{"formula": "clean C54-TiSi2(001) with adsorbed WCl5", "case": "coverage 0.64 per nm², intact", "xc": "rev-vdW-DF2", "remark": "the thin slab distorts; the surface is metastable, as it has a lower form; at best metastable, as a reacted form is lower in r2SCAN+rVV10", "shortest bond from adsorbate Cl to surface Ti [Å]": 2.35}